We ran r2SCAN on Pr₂Ti₂O₅S₂ (I4/mmm) and found that its enthalpy of formation is -3.19 eV per atom.
We ran r2SCAN on Hf₄Zr (I4/m) (constrained to the Sc₄Zr lattice) and found that its avg. NN distance rNN is 3.213 angstrom and its mean bond length between the Hf site and its 12 nearest neighbours is 3.253 angstrom.